1. Pd5Sn (C2/m), platinum incorporated on the palladium sublattice (Pt_{Pd}) (site 3 of 3), 1 of 30 replaced: r2SCAN+SOC (remark: doubtful: it includes the strain energy of another functional's geometry) substitution energy 0.17 eV
2. RbKBi2O4 (C2), (1 0 0) surface, d_slab = 6.5 Å: PBEsol ionization energy 4.76 eV